Computed values

| crystal | space group | system | functional | ionization potential [eV] |
|---|---|---|---|---|
| PbCrO4 | P21/c | (101) surface, no spin | r2SCAN+rVV10 | 6.82 |
| LuMoO4F (1 0 -2) surface | P21/c | - | r2SCAN meta-GGA | 8.08 |
| willemite-II Si3N4 (1 1 0) surface | - | - | r2SCAN meta-GGA | 7.36 |
| K2MgPb (1 0 0) surface | Cmcm | - | r2SCAN meta-GGA | 2.21 |
| HfTaN3 (1 2 1) surface | Pnma | - | r2SCAN meta-GGA | 5.89 |
| KYO2 (10-14) surface | R-3m | - | r2SCAN+rVV10 | 4.14 |
| Y4BiO4I (3 1 1) surface | Cmmm | - | r2SCAN meta-GGA | 4.44 |
| HfVF6 (1 0 0) surface | Fm-3m | - | r2SCAN meta-GGA | 4.71 |
| beta-Ga2O3 (1 0 0) surface | C2/m | - | r2SCAN meta-GGA | 7.31 |
| orthorhombic ReO2 (1 1 0) surface | - | - | r2SCAN+rVV10 | 5.57 |
| MgCd2As2 (01-11) surface | P-3m1 | - | r2SCAN+rVV10 | 4.38 |
| Rb3AsSe4 (0 1 0) surface | Pnma | - | r2SCAN meta-GGA | 4.09 |